DFT results

SiTe4(201) [No. 81] / r2SCAN+rVV10 (remark: perhaps lowered by a distortion) / surface energy per unit area: 0.24 J m-2
PrCd3P3 (praseodymium cadmium phosphide) [No. 194], (10-10) facet / r2SCAN / surface energy per unit area: 0.62 J m-2
Cs2Te (cesium telluride) [No. 62], (111) facet / r2SCAN+rVV10 (remark: perhaps lowered by a distortion) / surface energy per unit area: 0.31 J m-2
LiHfCdB3 [P-3m1] / r2SCAN / ρ: 7.39 g/cm3 / decomposition energy ΔEd (compound minus competing phases): 43 meV atom⁻¹ / E_coh: 5.22 eV atom⁻¹ / total density of states (TDOS) at EF: 0.17 per eV per atom